Simulation summary

A substitutional fluorine impurity at the sulfur site in InP₃Rb₆S₁₄ (space group C2/c, no. 15) (8f lattice site located at 0.07, 0.05, 0.35) was studied in r²SCAN+rVV10 with HSE06 band edges, where its transition level above valence band (+1/-1) equals 1.97 eV and its transition level below conduction band (+1/-1) equals 1.09 eV. Within r²SCAN+rVV10 with HSE06 band edges, a substitutional nitrogen impurity at the sulfur site in Au₂K₂S₄Sn (space group P1̄, no. 2) (on the 2i (0.28, 0.41, 0.78) site) is found to have a transition level above valence band (+1/0) of 0.27 eV, a transition level below conduction band (+1/0) of 2.39 eV, a transition level above valence band (0/-1) of 1.51 eV and a transition level below conduction band (0/-1) of 1.16 eV. Within HSE06, As on Se's site in InSbSe (space group Cm) (site 2a at 0.42 0 0.74) (remark: further charges may be stable) is found to have a transition level above valence band (+1/-1) of 0.32 eV and a transition level below conduction band (+1/-1) of 1.19 eV. Within r²SCAN+rVV10 with HSE06 band edges, Eu on Ba's site in Ba2SeS (space group R-3m) is found to have a transition level above valence band (+1/0) of 1.09 eV and a transition level below conduction band (+1/0) of 1.81 eV. Within HSE06, a substitutional fluorine impurity at the oxygen site in ordered Sr₀.₇₅Ca₀.₂₅O (space group Cmmm, no. 65) (on the 4i (0, 0.26, 0) site) is found to have a transition level above valence band (+1/0) of 4.79 eV and a transition level below conduction band (+1/0) of 0.02 eV. Within HSE06, an indium-on-silver antisite in cubic spinel AgIn₅S₈ (space group F4̄3m, no. 216) (remark: further charges may be stable) is found to have a transition level above valence band (+2/+1) of 0.90 eV, a transition level below conduction band (+2/+1) of 0.05 eV, a transition level above valence band (+1/0) of 0.94 eV and a transition level below conduction band (+1/0) of 0.01 eV. Within r²SCAN with HSE06 band edges, a substitutional antimony impurity at the germanium site in potassium germanyl phosphate (KGeO(PO₄)) (space group Pna2₁, no. 33) (4a site at (0.13, 0.5, 0.56)) is found to have a transition level above valence band (+1/-1) of 3.94 eV and a transition level below conduction band (+1/-1) of 1.70 eV. Within DD-RSH-CAM, a scandium monovacancy in InS₆ScY₂ (space group R3, no. 146) is found to have a transition level above valence band (-1/-3) of 1.67 eV and a transition level below conduction band (-1/-3) of 1.41 eV. Within r²SCAN with HSE06 band edges, a substitutional fluorine impurity at the sulfur site in Ag₄K₂S₃ (space group C2/m, no. 12) (on the 4i (0.35, 0, 0.46) site) (remark: further charges may be stable) is found to have a transition level above valence band (+1/-1) of 0.77 eV and a transition level below conduction band (+1/-1) of 0.11 eV. Within r²SCAN+rVV10 with HSE06 band edges, a substitutional nickel impurity at the copper site in chalcopyrite copper gallium ditelluride is found to have a transition level above valence band (+1/0) of 0.29 eV, a transition level below conduction band (+1/0) of 1.10 eV, a transition level above valence band (0/-1) of 0.80 eV and a transition level below conduction band (0/-1) of 0.60 eV. Within r²SCAN with HSE06 band edges, a nitrogen-on-aluminum antisite in ordered Ga₀.₇₅Al₀.₂₅N (space group Cm, no. 8) is found to have a transition level above valence band (-1/-2) of 3.56 eV and a transition level below conduction band (-1/-2) of 0.17 eV. Interstitial copper in alpha-calcium dihydride was studied in DD-RSH-CAM, where its transition level above valence band (+3/+2) equals 0.24 eV, its transition level below conduction band (+3/+2) equals 4.78 eV, its transition level above valence band (+2/+1) equals 1.40 eV, its transition level below conduction band (+2/+1) equals 3.62 eV, its transition level above valence band (+1/-1) equals 4.24 eV and its transition level below conduction band (+1/-1) equals 0.79 eV.